Simulation summary

At the r²SCAN level, W$_{3}$NiIr$_{4}$ (I4/mmm, No. 139) shows an imaginary part of the dielectric constant due to interband transitions at 3 eV of 27 and an imaginary part of the dielectric constant due to interband transitions at 5 eV of 13.

According to r²SCAN, Y2Ir3Ge4 (Cmce) has an imaginary part of the dielectric constant due to interband transitions at 0.5 eV of 47, an imaginary part of the dielectric constant due to interband transitions at 0.75 eV of 36, an imaginary part of the dielectric constant due to interband transitions at 1 eV of 31, an imaginary part of the dielectric constant due to interband transitions at 1.25 eV of 24, an imaginary part of the dielectric constant due to interband transitions at 1.5 eV of 20 and an imaginary part of the dielectric constant due to interband transitions at 2 eV of 14.

At the r²SCAN level, ThNi4Cd (F-43m) shows an imaginary part of the dielectric constant due to interband transitions at 3 eV of 13 and an imaginary part of the dielectric constant due to interband transitions at 5 eV of 12.

At the r²SCAN level, Ti$_{4}$TaRh$_{3}$ (P4/mmm, No. 123) shows an imaginary part of the dielectric constant due to interband transitions at 3 eV of 18 and an imaginary part of the dielectric constant due to interband transitions at 5 eV of 11.

At the r²SCAN level, InGa$_{4}$Bi (F$\bar{4}$3m, No. 216) shows an imaginary part of the dielectric constant due to interband transitions at 3 eV of 5.9 and an imaginary part of the dielectric constant due to interband transitions at 5 eV of 1.5.

According to r²SCAN, LaRuGe (P4/nmm, No. 129) has an imaginary part of the dielectric constant due to interband transitions at 3 eV of 14 and an imaginary part of the dielectric constant due to interband transitions at 5 eV of 10.

According to r²SCAN, Y$_{2}$AsO (R$\bar{3}$m, No. 166) has an imaginary part of the dielectric constant due to interband transitions at 0.5 eV of 0.02, an imaginary part of the dielectric constant due to interband transitions at 0.75 eV of 4.4, an imaginary part of the dielectric constant due to interband transitions at 1 eV of 16, an imaginary part of the dielectric constant due to interband transitions at 1.25 eV of 11, an imaginary part of the dielectric constant due to interband transitions at 1.5 eV of 5.7 and an imaginary part of the dielectric constant due to interband transitions at 2 eV of 6.7.

According to r²SCAN, ScRhIn$_{2}$ (I4/mmm, No. 139) has an imaginary part of the dielectric constant due to interband transitions at 3 eV of 14 and an imaginary part of the dielectric constant due to interband transitions at 5 eV of 7.4.

At the r²SCAN level, CaPtAl$_{6}$ (P4/mmm, No. 123) shows an imaginary part of the dielectric constant due to interband transitions at 3 eV of 17 and an imaginary part of the dielectric constant due to interband transitions at 5 eV of 4.7.

According to r²SCAN, PuH2 (Fm-3m) has an imaginary part of the dielectric constant due to interband transitions at 0.5 eV of 12, an imaginary part of the dielectric constant due to interband transitions at 0.75 eV of 8.6, an imaginary part of the dielectric constant due to interband transitions at 1 eV of 9.9, an imaginary part of the dielectric constant due to interband transitions at 1.25 eV of 21, an imaginary part of the dielectric constant due to interband transitions at 1.5 eV of 15 and an imaginary part of the dielectric constant due to interband transitions at 2 eV of 9.2.

At the r²SCAN level, Y$_{2}$Pt$_{4}$In$_{3}$Si (P$\bar{4}$m2, No. 115) shows an imaginary part of the dielectric constant due to interband transitions at 0.5 eV of 60, an imaginary part of the dielectric constant due to interband transitions at 0.75 eV of 47, an imaginary part of the dielectric constant due to interband transitions at 1 eV of 46, an imaginary part of the dielectric constant due to interband transitions at 1.25 eV of 30, an imaginary part of the dielectric constant due to interband transitions at 1.5 eV of 21 and an imaginary part of the dielectric constant due to interband transitions at 2 eV of 14.

According to r²SCAN, Y$_{2}$IrAgGa$_{4}$ (Amm2, No. 38) has an imaginary part of the dielectric constant due to interband transitions at 0.5 eV of 38, an imaginary part of the dielectric constant due to interband transitions at 0.75 eV of 29, an imaginary part of the dielectric constant due to interband transitions at 1 eV of 26, an imaginary part of the dielectric constant due to interband transitions at 1.25 eV of 29, an imaginary part of the dielectric constant due to interband transitions at 1.5 eV of 24 and an imaginary part of the dielectric constant due to interband transitions at 2 eV of 19.

According to r²SCAN, Ba2Mg4InSn3 (P-4m2) has an imaginary part of the dielectric constant due to interband transitions at 3 eV of 18 and an imaginary part of the dielectric constant due to interband transitions at 5 eV of 4.3.

According to r²SCAN, CaZr$_{2}$H$_{7}$ (I4mm, No. 107) has an imaginary part of the dielectric constant due to interband transitions at 0.5 eV of 11, an imaginary part of the dielectric constant due to interband transitions at 0.75 eV of 24, an imaginary part of the dielectric constant due to interband transitions at 1 eV of 25, an imaginary part of the dielectric constant due to interband transitions at 1.25 eV of 18, an imaginary part of the dielectric constant due to interband transitions at 1.5 eV of 13 and an imaginary part of the dielectric constant due to interband transitions at 2 eV of 9.1.

According to r²SCAN, Hf2TiNbN (P4/mmm) has an imaginary part of the dielectric constant due to interband transitions at 3 eV of 16 and an imaginary part of the dielectric constant due to interband transitions at 5 eV of 7.8.

According to r²SCAN, Sr2IrGe2 (C2/m) has an imaginary part of the dielectric constant due to interband transitions at 3 eV of 9.1 and an imaginary part of the dielectric constant due to interband transitions at 5 eV of 6.7.

According to r²SCAN, MgTi2Co3 (P4/mmm) has an imaginary part of the dielectric constant due to interband transitions at 0.5 eV of 35, an imaginary part of the dielectric constant due to interband transitions at 0.75 eV of 18, an imaginary part of the dielectric constant due to interband transitions at 1 eV of 14, an imaginary part of the dielectric constant due to interband transitions at 1.25 eV of 13, an imaginary part of the dielectric constant due to interband transitions at 1.5 eV of 14 and an imaginary part of the dielectric constant due to interband transitions at 2 eV of 23.

According to r²SCAN, YMg$_{2}$Ag$_{2}$ (I4/mmm, No. 139) has an imaginary part of the dielectric constant due to interband transitions at 0.5 eV of 56, an imaginary part of the dielectric constant due to interband transitions at 0.75 eV of 28, an imaginary part of the dielectric constant due to interband transitions at 1 eV of 24, an imaginary part of the dielectric constant due to interband transitions at 1.25 eV of 13, an imaginary part of the dielectric constant due to interband transitions at 1.5 eV of 8.0 and an imaginary part of the dielectric constant due to interband transitions at 2 eV of 11.

According to r²SCAN, Rh$_{2}$ZnGe (Fm$\bar{3}$m, No. 225) has an imaginary part of the dielectric constant due to interband transitions at 3 eV of 12 and an imaginary part of the dielectric constant due to interband transitions at 5 eV of 5.8.

At the r²SCAN level, Hf2MoPd (P4/mmm) shows an imaginary part of the dielectric constant due to interband transitions at 3 eV of 17 and an imaginary part of the dielectric constant due to interband transitions at 5 eV of 13.

At the r²SCAN+rVV10 level, Th₂OsI₂ (No. 166) shows an imaginary part of the dielectric constant due to interband transitions at 0.5 eV of 39, an imaginary part of the dielectric constant due to interband transitions at 0.75 eV of 20, an imaginary part of the dielectric constant due to interband transitions at 1 eV of 5.5, an imaginary part of the dielectric constant due to interband transitions at 1.25 eV of 2.4, an imaginary part of the dielectric constant due to interband transitions at 1.5 eV of 3.0 and an imaginary part of the dielectric constant due to interband transitions at 2 eV of 4.7.

According to r²SCAN, YRh6Ge4 (P-6m2) has an imaginary part of the dielectric constant due to interband transitions at 3 eV of 14 and an imaginary part of the dielectric constant due to interband transitions at 5 eV of 9.8.

At the r²SCAN level, Au$_{6}$Zn$_{8}$In (R$\bar{3}$, No. 148) shows an imaginary part of the dielectric constant due to interband transitions at 0.5 eV of 54, an imaginary part of the dielectric constant due to interband transitions at 0.75 eV of 33, an imaginary part of the dielectric constant due to interband transitions at 1 eV of 21, an imaginary part of the dielectric constant due to interband transitions at 1.25 eV of 16, an imaginary part of the dielectric constant due to interband transitions at 1.5 eV of 17 and an imaginary part of the dielectric constant due to interband transitions at 2 eV of 18.

According to r²SCAN, YZrZn$_{17}$ (R3m, No. 160) has an imaginary part of the dielectric constant due to interband transitions at 3 eV of 28 and an imaginary part of the dielectric constant due to interband transitions at 5 eV of 5.9.

At the r²SCAN level, FePt$_{2}$Cu (Pmmm, No. 47) shows an imaginary part of the dielectric constant due to interband transitions at 3 eV of 16 and an imaginary part of the dielectric constant due to interband transitions at 5 eV of 5.9.

According to r²SCAN+rVV10, Ba₂USe₂S₂ (No. 139) has an imaginary part of the dielectric constant due to interband transitions at 3 eV of 3.5 and an imaginary part of the dielectric constant due to interband transitions at 5 eV of 6.0.

According to r²SCAN+rVV10, MnGeAsO (P4/nmm, No. 129) has an imaginary part of the dielectric constant due to interband transitions at 3 eV of 9.5 and an imaginary part of the dielectric constant due to interband transitions at 5 eV of 7.6.

At the r²SCAN level, W$_{2}$As$_{3}$ (P2$_{1}$/m, No. 11) shows an imaginary part of the dielectric constant due to interband transitions at 0.5 eV of 38, an imaginary part of the dielectric constant due to interband transitions at 0.75 eV of 38, an imaginary part of the dielectric constant due to interband transitions at 1 eV of 28, an imaginary part of the dielectric constant due to interband transitions at 1.25 eV of 22, an imaginary part of the dielectric constant due to interband transitions at 1.5 eV of 17 and an imaginary part of the dielectric constant due to interband transitions at 2 eV of 17.

At the r²SCAN level, NbIr2Pt (P4/mmm) shows an imaginary part of the dielectric constant due to interband transitions at 3 eV of 36 and an imaginary part of the dielectric constant due to interband transitions at 5 eV of 11.

At the r²SCAN+rVV10 level, La6SnSe5 (C2/m) shows an imaginary part of the dielectric constant due to interband transitions at 3 eV of 6.0 and an imaginary part of the dielectric constant due to interband transitions at 5 eV of 7.1.

According to r²SCAN, Ca6CuZn5 (Cmmm) has an imaginary part of the dielectric constant due to interband transitions at 0.5 eV of 54, an imaginary part of the dielectric constant due to interband transitions at 0.75 eV of 16, an imaginary part of the dielectric constant due to interband transitions at 1 eV of 7.4, an imaginary part of the dielectric constant due to interband transitions at 1.25 eV of 4.8, an imaginary part of the dielectric constant due to interband transitions at 1.5 eV of 3.9 and an imaginary part of the dielectric constant due to interband transitions at 2 eV of 5.7.

According to r²SCAN, Mo3Ni (Cmmm) has an imaginary part of the dielectric constant due to interband transitions at 3 eV of 27 and an imaginary part of the dielectric constant due to interband transitions at 5 eV of 15.